| formula | symmetry | system | method | remark | result |
|---|---|---|---|---|---|
| PtZnF4 | I-4 | - | DFT (PBEsol) | doubtful | directionally averaged hole effective mass (harmonic mean) 0.861 m_e |
| Hf5Mg | P4/mmm | - | DFT (PBEsol) | - | cell volume per atom 22 Å³ per atom |
| Ti3RePd2 | P4/mmm | - | DFT (r2SCAN) | - | mass density 9.706 g/cc; average nearest-neighbor distance ⟨dNN⟩ 2.701 angstrom; lattice parameter a 3.097 angstrom; cell parameter along the c axis 9.681 angstrom; mean Pd-site bond distance (CN = 14) 2.927 angstrom |
| HPbOI | C2/m | - | r2SCAN+rVV10 | - | formation enthalpy -1.2 eV/atom |
| Co2PdNi3As3 | Amm2 | - | DFT (r2SCAN) | - | mass density 9.247 g/cc; average nearest-neighbor distance ⟨dNN⟩ 2.311 angstrom; lattice parameter a 3.450 angstrom; lattice parameter b 10.75 angstrom; cell parameter along the c axis 6.053 angstrom; average bond length from Co to its 11 closest atoms 2.631 angstrom |
| zinc-blende SiGe | F-43m | +1.2% uniaxial strain along [001] | DFT (PBEsol) | - | frequency of the lowest Γ-point optical mode (negative values denote imaginary frequencies) 406.8 1/cm |
| La2Co2PbSi | P4mm | same cell size and shape as La2Co2GeSi | N12 | - | magnetic moment per atom 0.1 μB per atom |
| Nb3VZn2C2 | P3m1 | - | SevenNet-0 (machine-learned potential) | - | frequency of the lowest Γ-point optical mode (negative values denote imaginary frequencies) 53.50 1/cm |
| Pt2CuZn | P4/mmm | - | DFT (PBEsol) | - | elastic stiffness constant C13 192.5 GPa; elastic stiffness constant C33 230.7 GPa; elastic stiffness constant C44 98.56 GPa; isotropically averaged Drude plasma energy 6.468 eV; intraband plasma energy for polarisation parallel to the basal plane 6.244 eV; intraband plasma energy for polarisation parallel to the c axis 6.895 eV |
| Li5Pd | P-62m | - | optB88-vdW | - | frequency of the lowest Γ-point optical mode (negative values denote imaginary frequencies) 126.5 1/cm |
| TiBiS2 | P-6m2 | - | r2SCAN+SOC | - | theoretical Eg 0.0 eV |
| Li2TaNbO4 | P-6m2 | periodic 1/1 multilayer | DFT (PBEsol) | - | formation enthalpy -2.5 eV/atom |
| Sn4C3Ge | I-42m | - | DFT (r2SCAN) | - | mass density 6.450 g/cc; average nearest-neighbor distance ⟨dNN⟩ 2.257 angstrom; lattice parameter a 5.338 angstrom; cell parameter along the c axis 10.54 angstrom; mean Sn-site bond distance (CN = 3) 2.239 angstrom |
| Mg2SeTe | P3m1 | +4.5% shear strain between [0001] and [1-100] | DFT (PBEsol) | - | frequency of the lowest Γ-point optical mode (negative values denote imaginary frequencies) 44.86 1/cm; lattice thermal conductivity at 300 K, averaged over x, y and z 7.722 W m-1 K-1; in-plane (⊥ c) lattice thermal conductivity at 300 K 8.274 W m-1 K-1; κL,c(300 K) 6.618 W m-1 K-1; isotopically pure lattice thermal conductivity κ_pure at 300 K, averaged over x, y and z 8.036 W m-1 K-1 |
| MgCdHg2Te4 | P-42m | - | DFT (LDA) | - | directionally averaged hole effective mass (harmonic mean) 0.101 m_e; Voigt–Reuss–Hill shear modulus 12.86 GPa; VRH Young's modulus 35.38 GPa; maximum phonon frequency at Γ (simulation cell) 258.4 1/cm; mixing enthalpy with respect to P-43m MgCd3Te4 and P-43m MgHg3Te4 1.893 meV atom⁻¹; Poisson's ratio νH in the Hill approximation 0.376 |
| VMnFeSn | F-43m | - | hybrid DFT (HSE06) | without LO-TO splitting | highest-frequency Γ mode without LO–TO splitting 312 1/cm |
| YPt2B2C | I4/mmm | - | DFT (r2SCAN) | - | density of states within about 0.2 eV of the Fermi energy 0.337 states/eV per atom; isotropically averaged Drude plasma energy 5.271 eV; intraband plasma energy for polarisation parallel to the basal plane 5.085 eV; intraband plasma energy for polarisation parallel to the c axis 5.625 eV; ρ0λ averaged over transport directions 11.99 10⁻¹⁶ Ω m²; (ρλ)_ab 12.40 10⁻¹⁶ Ω m² |
| Sc2Rh3Ge | R-3m | - | DFT (PBEsol) | - | frequency of the lowest Γ-point optical mode (negative values denote imaginary frequencies) 21.50 1/cm; phonon resistivity ρph perpendicular to c at T = 300 K 75.11 uOhm cm; c-axis resistivity due to electron-phonon scattering at 300 K 21.52 uOhm cm; electron-phonon coupling constant λ 0.741; mean free path le of conduction electrons at 300 K 3.237 nm |
| PtMoTe4 | P-6m2 | - | DFT (LDA) | - | bulk modulus B0 51 GPa |
| CdHfO3 | R-3 | - | hybrid DFT (HSE06) | - | cell volume per atom 13 Å³ per atom |
| MgScHf | P4/nmm | - | DFT (PBEsol) | - | (ρλ)_ab 13.14 10⁻¹⁶ Ω m²; product of resistivity and electron mean free path along the c direction 50.81 10⁻¹⁶ Ω m²; Poisson's ratio νH in the Hill approximation 0.243; vL (polycrystal) 4.300 km s⁻¹; polycrystalline transverse sound velocity 2.505 km s⁻¹; Debye temperature from elastic constants 294.3 K |
| Ga2Se2S | Cm | -1.5% biaxial strain parallel to (100) | PET-OMAD-S+D3(BJ) (machine-learned potential) | - | energy relative to the unstrained structure 4.313 meV atom⁻¹; mean in-plane normal stress in the tension-positive convention -2.254 GPa |
| Sn3Ge2Si7 | Cm | - | DFT (r2SCAN) | - | lattice parameter a 13.43 angstrom; lattice parameter b 4.049 angstrom; cell parameter along the c axis 11.56 angstrom; mass density 4.067 g/cc; average nearest-neighbor distance ⟨dNN⟩ 2.433 angstrom; β (conventional cell) 115.0 degrees |
| SrAlInSnO6 | R3 | +2% biaxial strain parallel to (11-20) | DFT (PBEsol) | - | theoretical Eg 2.8 eV |